| formula | space group | system | experiment | method | computed band gap [eV] |
|---|---|---|---|---|---|
| triclinic CsInSn2Se6 | P1, #1 | start: r²SCAN | CsInSn2Se6 (trigonal): band gap = 1.78 eV | GW (G0W0@r2SCAN) | 2.64 |
| monoclinic BiAl2I7 | P21/m, #11 | - | - | HSE06 | 1.36 |
| hexagonal Rb2Te | P-62m, #189 | - | Rb2Te (phase not stated): band gap = 3.3 eV | HSE06 | 2.34 |
| Sb4Si3S12 | P23 | - | - | r²SCAN | 0.94 |
| trigonal CsHg2I5 | P321, #150 | - | - | HSE06 | 2.18 |
| trigonal CaMg2Bi2 | P-3m1, #164 | - | - | PBE | 0.44 |
| CuPt-ordered In2AsP | R3m | - | - | HSE06 | 0.83 |
| rhombohedral LaGaO3 | R-3c | - | LaGaO3 (orthorhombic perovskite, Pnma): band gap = 4.4 eV | HSE06 | 5.59 |
| As2SeS2 | Cmc21 | - | As2SeS2 (amorphous): optical gap = 1.79 eV (298 K, photon energy where absorption coefficient is about 8 cm-1, optical transmission) | r2SCAN+rVV10 | 1.73 |
| L10 NiPt | P4/mmm, #123 | - | Pt0.5Ni0.5 (alloy, disordered fcc, Fm-3m): band gap = 0 eV (a metal, no gap) | r²SCAN | 0.00 |
| rhombohedral Tl3BiTe3 | R3c, #161 | - | - | HSE06 | 1.01 |
| simple hexagonal Ge | - | - | - | PBE | 0.00 |